Calculated properties

## B<sub>5</sub>C<sub>36</sub>N<sub>5</sub> (space group #156)
r2SCAN meta-GGA results
shear modulus: 108 GPa
Young modulus: 259 GPa

## Ba3Ta4O12 (space group P4/mmm)
r2SCAN meta-GGA results
K<sub>0</sub>: 204 GPa

## LaY2P3 (space group P63/mcm)
r²SCAN+rVV10 results
D<sub>calc</sub>: 4.52 g/cc
signed distance to the hull of all other phases (positive above): 225 meV per atom
cohesive energy E<sub>c</sub>: 5.56 eV/atom
N(E<sub>F</sub>): 0.04 per eV per atom

## Sc2MoN4 (space group Pnma)
r2SCAN meta-GGA results
D<sub>calc</sub>: 4.43 g/cc
cohesive energy E<sub>c</sub>: 6.08 eV/atom

## FeP<sub>2</sub>TeO<sub>8</sub> (space group #2)
r²SCAN+U results
D<sub>calc</sub>: 3.66 g/cc
signed distance to the hull of all other phases (positive above): 46 meV per atom

## Co<sub>4</sub>PtZn<sub>4</sub> (space group #139)
r2SCAN meta-GGA results
maximum magnetic moment on an individual atom: 1.92 μB
saturation magnetization: 0.00 T
spin polarization ratio at the Fermi energy (absolute value): 0.00 %
energy of the lowest non-ferromagnetic order relative to the ferromagnetic state: -16.1 meV per magnetic atom

## Zr<sub>2</sub>Fe<sub>2</sub>In (space group #65), (130) facet
r2SCAN meta-GGA results
work function Φ: 3.98 eV

## Mg<sub>2</sub>MnRuN<sub>4</sub> (space group #11)
r2SCAN meta-GGA results
volume: 9.4 A^3/atom

## LiNbFe<sub>2</sub>P<sub>2</sub> (space group #129)
r2SCAN meta-GGA results
signed distance to the hull of all other phases (positive above): 38 meV per atom
N(E<sub>F</sub>): 0.31 per eV per atom

## TiAg<sub>4</sub> (space group #87), (121) facet
r2SCAN meta-GGA results
work function Φ: 4.37 eV

## TaNb<sub>2</sub>Se<sub>5</sub> (space group #11)
r²SCAN+rVV10 results
remark: the magnetic order is undecided
maximum magnetic moment on an individual atom: 1.07 μB
energy of the lowest non-ferromagnetic order relative to the ferromagnetic state: -3 meV per magnetic atom

## LiV2O4 (space group Imma)
r²SCAN+U results
K<sub>0</sub>: 131 GPa

## CaBiFeO<sub>4</sub> (space group #29)
r²SCAN+U results
D<sub>calc</sub>: 6.62 g/cc
signed distance to the hull of all other phases (positive above): 52 meV per atom

## HfZr<sub>2</sub>O<sub>6</sub> (space group #141)
r2SCAN meta-GGA results
net magnetic moment μ: 0.00 μB per atom

## YCrRu (space group Imma), (121) surface
r2SCAN meta-GGA results
surface energy per unit area: 1.62 J/m^2

## CaFe(CO<sub>3</sub>)<sub>2</sub> (space group #2)
r²SCAN+U results
D<sub>calc</sub>: 3.27 g/cc
signed distance to the hull of all other phases (positive above): 1 meV per atom